First-principles data

At the HSE06@PBE level, an isolated sheet of GaBiSb6Se4Te8 (remark: doubtful) shows an EA of 4.42 eV.

At the GGA-PBE level, tetragonal Sr2TiSnO6 in I4/m shows an a-axis length of 5.645 Å, a cell parameter along the c axis of 8.110 Å, a mass density of 5.625 g/cm³, an average nearest-neighbor distance ⟨dNN⟩ of 2.112 Å and a shortest interatomic contact of 1.973 Å.

At the SevenNet-l3i5 (machine-learned potential) level, orthorhombic ordered K2PbPBr0.5Cl0.5 in Immm (remark: doubtful: it relaxed to a cell whose proportions differ from the given one's by over 8%) shows a K0 of 23 GPa.

At the GGA-PBEsol level, InAlPAs in P3m1 shows an atomic volume of 24.0 Å3/atom.

At the GGA-PBEsol level, monoclinic ordered Hf2.5Zr1.5CN3 in Pm shows a ΔHf of -1.75 eV/atom.

According to SevenNet-0 (machine-learned potential), LuVS4 in I41/amd has an atomic volume of 23.7 Å3/atom.

At the GGA-PBE level, an Al dopant on a Si site (Al_Si) in rhombohedral ordered Ge0.5Si0.5C in R3m (1 in 7) shows an a-axis length of 3.175 Å, a cell parameter along the c axis of 16.38 Å, a ⟨d⟩ from the doped site to its 3 NNs of 2.033 Å and a change in average atomic volume of 0.910 %.

At the GGA-PBEsol level, rhombohedral ordered GaAl0.5In0.5O3 in R3 shows an atomic volume of 10.1 Å3/atom.